DFT results

zinc blende Al0.67Sc0.33N doped with 4.17% Y on the cation sites, cell and ions relaxed to zero stress, single Al30Sc16Y2N48 SQS cell by r2SCAN+rVV10 (remark: not checked against measurements) => lattice constant a 4.567 Å